DFT results

Task: estimate the PET-OMat-S (machine-learned potential) result for monoclinic SnGe6SeTe6 in Cm.
Answer: min. optical phonon freq. at Γ (imag. as negative) 28.69 cm-1